When Ti4NbC4 (I4/m) is calculated with r2SCAN, the resistivity ρ at 300 K is 32.0 μΩ·cm.
When Zr5ZnSb3 (P63/mcm) is calculated with PBEsol+SOC, the resistivity ρ at 300 K is 51.0 μΩ·cm.
When Al5Ge (Cmmm) is calculated with r2SCAN, the resistivity ρ at 300 K is 5.9 μΩ·cm.
When LaIrGe (I41md) is calculated with r2SCAN, the resistivity ρ at 300 K is 86.0 μΩ·cm.